Calculated properties

We ran PBE on GeSi2O6 [C2] (-2.4% uniaxial strain along [100]) and found that its m_e* is 0.54 m_e.

When ordered Ga0.2Al0.8N [R3m] is calculated with PBEsol, the m_e* is 0.38 m_e.

We ran PBEsol on cesium thallium trichloride (CsTlCl3) [Fm-3m] (+1% [110] uniaxial strain) (remark: doubtful) and found that its m_e* is 0.25 m_e.

When ordered In0.375Ga0.25Al0.375N [Pm] is calculated with r²SCAN, the m_e* is 0.19 m_e.

We ran PBE on Ga2MgN2 [R-3m] and found that its m_e* is 0.16 m_e.

We ran PBEsol+D3(BJ) on ZnSnMg4O6 [P2/m] (pressurized to 2 GPa) and found that its m_e* is 0.55 m_e.

We ran PBE on ZnMg2O3 [P-3m1] (-0.8% [1-100] uniaxial strain) and found that its m_e* is 0.30 m_e.

We ran PBE on InCu2ScO4 [P2/m] and found that its m_e* is 0.65 m_e.